DFT results

[PBEsol] Si: the Si(001) surface with 3 F added, structure 6307ec: relative energy (starting structure = 0) = -2.00 eV